Calculated properties

Within r2SCAN+rVV10, the etch step (*O)3Si(CH3) + HF(g) → (*O)2SiF(CH3) + *OH (HF breaking the Si-O back bond) on amorphous SiO2 with 4.1 Si-CH3 per nm² (at the Si that starts bonded to O at 1.61, O at 1.64, O at 1.66 and C at 1.84 Å, whose 1.66 Å bond breaks, 1.45 nm² cell) (remark: may include the release of crowding strain; one patch of a glass that a learned potential made; one site of one small amorphous model) is found to have an outward dipole moment of the cell with the products adsorbed, relative to the unreacted surface of -0.04 e Å.